BaPbSe2 in P2_1/c | HSEsol | magnetic moment 0.00 μB/atom
HoBiIn2O6 in Pmc2_1 | r2SCAN (remark: 4f moments left out) | magnetic moment 0.00 μB/atom
Tl3TaSe4 in I-43m | r2SCAN+rVV10 | magnetic moment 0.00 μB/atom
Hf2Zr2HgC3Bi2 in P-3m1 | r2SCAN | magnetic moment 0.00 μB/atom
Hf8Cu5Pb2 in I4/mmm | r2SCAN (remark: the magnetic order is undecided) | magnetic moment 0.05 μB/atom
CsBiTeS in P2_1/c | r2SCAN+rVV10 | magnetic moment 0.00 μB/atom
Hf3SnO2(AsO4)4 in C2/m | r2SCAN | magnetic moment 0.00 μB/atom
CoPt2Cu in P4/mmm | r2SCAN | magnetic moment 0.67 μB/atom
Ca3CdO4 in Cmmm | r2SCAN | magnetic moment 0.00 μB/atom
Hf3GeB4 in P-6m2 | PBEsol | magnetic moment 0.00 μB/atom
Mo2SiSe2S4 in Cmm2 | r2SCAN+rVV10 | magnetic moment 0.00 μB/atom
Sc4MoSnB8Sb in P3m1 | r2SCAN | magnetic moment 0.00 μB/atom